At the DFT-PBEsol level, the (001) surface of SrMgO2 (space group Pnma) (16.3 Å film) shows an EA of 2.67 eV.

According to optB86b-vdW, germanium substituting for nitrogen in a sheet of BN (boron nitride) (1 in every 16 substituted) has an EA of 4.83 eV.

According to HSE06@PBE, the (110) face of thortveitite-type indium germanate (d_slab = 10.6 Å) has an EA of 5.62 eV.

According to vdW-DF2, a 2D slab of WMoTe₄ (space group Pmma, No. 51) (1 monolayer) has an EA of 4.32 eV.

According to r2SCAN+D4, the (101̄0) face of Na₂ThF₆ (space group P6̄2m, No. 189) (d_slab = 20.7 Å) has an EA of 1.09 eV.

At the rev-vdW-DF2 level, a 2D slab of SnGeBi₄Te₈ (space group C2/m, No. 12) (1 monolayer) shows an EA of 4.48 eV.

At the DFT (LDA) level, the (010) surface of CsInTe3 (space group P21/c) (19.9 Å film) shows an EA of 3.43 eV.

At the r2SCAN+D3(BJ) level, a 2D slab of ScInSe₃ (space group P3m1, No. 156) (1 monolayer) (remark: doubtful) shows an EA of 3.80 eV.